Computed values

NaCuCl₂ [R-3m, no. 166] by r2SCAN+rVV10 → theoretical E_gap 3.2 eV
Sc₂GeF₈ [Imm2, no. 44] by r2SCAN+rVV10 → magnetization M 0.0 μB per atom
CsNiGaF₆ [Imma, no. 74] by r2SCAN+U → theoretical E_gap 4.9 eV
YPt₄Al₄ [P6₃/mmc, no. 194] by r2SCAN meta-GGA → theoretical E_gap 0.0 eV
RbAlMo₂O₈ [P-3m1, no. 164] by DFT (PBEsol) → D_calc 3.57 g/cc
Suzuki-type Na₆FeCl₈ by r2SCAN+U (remark: the magnetic order is undecided) → magnetization M 0.0 μB per atom
CoAs₂P [Immm, no. 71] by r2SCAN+rVV10 → heat of formation -0.3 eV/atom
Rb₂CrCl₄ [P4₂/mnm, no. 136] by r2SCAN+rVV10 → heat of formation -1.9 eV/atom
ordered Cd₀.₅Zn₀.₅Cr₂Se₄ [F-43m, no. 216] by r2SCAN meta-GGA → D_calc 5.55 g/cc, decomposition energy (negative if stable) 6 meV/atom, cohesion energy 3.47 eV/atom
Cs2SnO2F2 [I4/mmm] by r2SCAN meta-GGA → D_calc 5.74 g/cc, decomposition energy (negative if stable) 109 meV/atom, cohesion energy 4.05 eV/atom
Nb₂Ir₆B [Fm-3m, no. 225] by r2SCAN meta-GGA → mean atomic volume 14 Å³/atom
CsK₂MnH₆ [I4/mmm, no. 139] by r2SCAN meta-GGA → mean atomic volume 16 Å³/atom
CuCrO(PO4) [C2/c] by r2SCAN meta-GGA → D_calc 4.48 g/cc, cohesion energy 5.14 eV/atom
Ba4FeO5 [P1] by r2SCAN+U → heat of formation -2.5 eV/atom
Mn₅O₈ [R-3m, no. 166] by r2SCAN meta-GGA → D_calc 4.97 g/cc, decomposition energy (negative if stable) 9 meV/atom [expt.: Mn5O8 (monoclinic, C2/m): density 4.85 g/cm³ (293 K)]
CsOH [Pnma, no. 62] by HSE06 hybrid DFT → theoretical minimum direct energy gap 5.56 eV